Simulation summary

Calculations on gaseous Ir(acac)(CO) (name: (acetylacetonato)(carbonyl)iridium) with ωB97X-D3(BJ) yield a ZPE correction of 3.349 eV.
With ωB97M-V/SMD//B3LYP-D4, we obtain for Si-C cleavage by OH⁻(aq) in Si(OH)3-CH2SiH3 (cluster model for SiC or SiCO) (2 additional explicit H₂O, etchant at 1 mol L⁻¹, associative reaction path) (remark: this method missed its lab check) a ΔG‡ component at 25 °C from the electronic energy in vacuum of 65.9 kJ mol⁻¹, a solvation contribution to the Gibbs free energy of activation (implicit solvent, 25 °C) of 32.9 kJ mol⁻¹, a ZPE part of the Gibbs barrier (25 °C) of -4.1 kJ mol⁻¹, a thermal enthalpy term in the activation free energy at 25 °C of -1.3 kJ mol⁻¹ and an entropy term (-TΔS) of the free energy barrier at 25 °C of 2.3 kJ mol⁻¹.
Calculations on a defect pair of substitutional C on the Si site and substitutional P on the Si site in quartz (silica) (P3_221, trigonal) (charge 0, spin 1/2, about C1 symmetry, nucleus: O with 1 C at 1.35 Å and 1 Si at 1.62 Å, 1.35 Å from the atom with the most spin) with HSE06 (remark: this charge is never the stable one) yield a ¹⁷O A-tensor eigenvalue of smallest magnitude of -2.07 MHz, an oxygen-17 hyperfine interaction tensor eigenvalue with the middle absolute value of -3.13 MHz, a largest-magnitude principal value of the ¹⁷O hyperfine tensor of -52.0 MHz and an A_iso^core(¹⁷O) of 11.6 MHz.
With transition-state theory on CCSD(T)//PBE0-D3(BJ), we obtain for the gas-phase reaction BMe2(NHMe) → BHMe2 + HN=CH2 (remark: not checked against measurements) a log10(k∞/s⁻¹) at 200 °C of -15.6, a log10(k∞/s⁻¹) at 300 °C of -10.6 and a log10(k∞/s⁻¹) at 400 °C of -7.0.